Calculated properties

Q: What does RPBE give for S substituting for Si at the (011) twin boundary in MnP-type NiSi (one solute atom per 0.66 nm²) (remark: not checked against measurements)?
A: The E_seg at the most stable segregation site, relative to a substitutional site in bulk NiSi (negative if bound) is -0.18 eV.

Q: What does r²SCAN+rVV10 give for the reaction Al-O + H2 → Al-H + H-O of one molecule with one Al-O bond in Al2O3 (amorphous) (at one 1.83 Å bond picked as typical, with the attacked Al bonded to 5 O, and the leaving O to 3 Al at angles of 98° and 107° to the bond) (remark: barely checked against measurements; a learned potential made the glass; probably about 0.2 eV too low, to judge by coupled cluster on molecules; the search is unsure in glasses with a metal; includes the molecule's move from another atom, where it may react more easily)?
A: The reaction barrier measured from the molecule's most stable state beside the bond is 1.45 eV.

Q: What does r²SCAN+rVV10 give for one NO molecule in a-Si:H (10% H, H12Si108 cell) (at one cell's lowest site, centred 2.22 Å from the nearest atom of the undisturbed glass, closest contact N to H 2.40 Å, at rest) (remark: a learned potential made the glass; the search can miss sites where the gas takes an electron or reacts; for the intact gas, which may also react with the glass)?
A: The net Bader charge on the molecule is -0.14 e, the spin moment on the molecule normalized to the free-molecule value is 0.92, the molecular bond distance d_mol is 1.172 angstrom, the displacement of the most displaced atom of the amorphous host is 0.25 angstrom and the energy cost of deforming the glass is 0.06 eV.

Task: estimate the r²SCAN+rVV10 result for anatase TiO2 (001) (bulk I41/amd, free-standing slab, 6 cation layers) (in-plane lattice relaxed, with areas as cut, bare) (remark: not checked against measurements; the k-mesh can miss a band edge).
Answer: IP (average of both sides) 7.61 eV, electron affinity E_vac − E_C (avg. of both sides) 4.67 eV and calculated E_gap (counting any surface states) 2.95 eV

Q: What does transition-state theory on r²SCAN+rVV10 give for the reaction C5H4N* + H2O → pyridine + OH* at a full inhibitor layer of pyridine (bound by pyridine → C5H4N* + ½ H2; 4.5 per nm²) on clean TiN(100) (1.78 nm² cell, gas at 10 Pa) (remark: this method missed its lab check on layers' densities and losses)?
A: The log10 k_des (k_des in s⁻¹) for the gaseous product at 250 °C is 6.7 and the log10 of the reactive sticking probability at 250 °C is 0.0.

Q: What does B2GP-PLYP-D3(BJ)//ωB97X-D3(BJ) give for the gas-phase dissociative ionization e⁻ + Si(nBu)F2 → Si(nBu)F⁺ + F + 2 e⁻ (remark: not checked against measurements)?
A: The thermochemical threshold at 0 K is 13.16 eV.

Task: estimate the r²SCAN result for tantalum nitride (TaN) [P-6m2] (WC-type structure, in shear on (11-22) along [11-2-3], other stresses relaxed).
Answer: strain energy at 1.4% shear strain 2.0 meV/atom, strain energy at 3.5% shear strain 12.2 meV/atom, strain energy at 7% shear strain 48.1 meV/atom, strain energy at 10.5% shear strain 106.6 meV/atom, strain energy at 14% shear strain 185.4 meV/atom and strain energy at 17.5% shear strain 282.1 meV/atom

Task: estimate the PBEsol on HSE06 geometries result for C_i-Au_Si in silicon (Si) (charge -2, spin 1/2, about Cs symmetry, nucleus: Si with 1 C at 1.82 Å, 3 Si at 2.34 to 2.49 Å and 1 Au at 2.52 Å, 1.82 Å from the atom with the most spin) (remark: another electronic state than HSE06's).
Answer: spin density integrated over the atom's Voronoi cell 0.011 electrons

Q: What does r²SCAN give for H in the core of the Σ13 (320)[001] STGB in FCC Cu (1.45 solute atoms per nm²) (remark: this method missed its lab check)?
A: The strongest-binding-site segregation energy, relative to the most stable site in bulk Cu (negative if bound) is -0.26 eV.

Task: estimate the harmonic transition-state theory on r²SCAN+rVV10//rev-vdW-DF2 result for the surface reaction MoO2(CH3)F(ads) + H(ads) → MoO2F(ads) + CH4(ads) on Mo(110) (remark: the same calculation in rev-vdW-DF2 missed its lab check on barriers; the saddle is only one stage's, and another may be higher; DFT didn't follow the whole path).
Answer: log10 of the forward reaction rate per site in s⁻¹ at unit coverages and 200 °C 4.6, log10 of the forward reaction rate per site in s⁻¹ at unit coverages and 300 °C 6.2, log10 of the forward reaction rate per site in s⁻¹ at unit coverages and 400 °C 7.4 and log10 of the site-normalized backward rate constant in s⁻¹ at unit coverages, 300 °C 6.2

Task: estimate the PBE0-D3(BJ)//ωB97X-D3(BJ) result for the gas-phase dissociative electron attachment e⁻ + MoCp2Br → MoCp2⁻ + Br (remark: not checked against measurements).
Answer: thermochemical threshold at 0 K 2.45 eV

Q: What does ωB97X-D3(BJ) give for SiH4 + HI → SiH3I + H2 (gas-phase protonolysis)?
A: The first reactant's reacting Si–H bond length is 1.48 angstrom, the MBO(Si–H) for the reacting bond in the first reactant is 0.96, the q_Hirshfeld(Si) in the first reactant is 0.29 e, the bond distance d(H–I) (reactant 2, reacting bond) is 1.61 angstrom and the Mayer bond order of the reacting H-I bond in the second reactant is 0.99.

Task: estimate the rev-vdW-DF2//r²SCAN+rVV10 result for the reaction In* + 3 F* + 3 HCOOH(g) → In vacancy + In(HCOO)3(g) + 3 HF(g) at a top In atom (originally bonded to 3 O and 3 F) on fluorinated bixbyite In2O3(111), F areal density 3.4 × 10¹⁴ cm⁻² (1.78 nm² cell) (remark: r2SCAN+rVV10 missed its lab check on which materials etch).
Answer: net reaction energy per atom removed 4.25 eV

Task: estimate the HSE06 on r²SCAN+rVV10 geometries result for the 180° wall between polar domains on the (31-40) plane of wurtzite BeO (an IDB* with a kink every 3½ cells, whose step moves those kinks, at -4% biaxial strain across the polar axis) (remark: not checked against measurements).
Answer: wall energy 272.7 mJ/m² and barrier to domain-wall propagation by one step, whole wall moving together 186.4 mJ/m²

Task: estimate the r²SCAN+rVV10//rev-vdW-DF2 result for the reaction SiHCH3* → SiCH3* + H* on Si-terminated ZrSi2(021) (axes c < a < b) (remark: the same calculation in rev-vdW-DF2 missed its lab check).
Answer: energy barrier for the surface reaction from the adsorbed initial state 0.29 eV

Q: What does r²SCAN+rVV10 give for a P4mm BaTiO3(001) ferroelectric capacitor with SrO-terminated SrRuO3(001) top and bottom electrodes in short circuit (17 cation planes thick, ending in TiO2, at -0.6% biaxial strain, cubic perovskite SrRuO3 strained to fit the film, abrupt single-domain model, planes counted from the interface that the polarization points away from) (remark: not checked against measurements)?
A: The DOS at the Fermi level in cation layer 7 is 1.4e-06 per eV per cation, the DOS at the Fermi level in cation layer 8 is 2.7e-08 per eV per cation, the DOS at the Fermi level in cation layer 9 is 6.9e-07 per eV per cation, the DOS at the Fermi level in cation layer 10 is 4e-08 per eV per cation, the DOS at the Fermi level in cation layer 11 is 7.5e-06 per eV per cation and the DOS at the Fermi level in cation layer 12 is 7e-07 per eV per cation.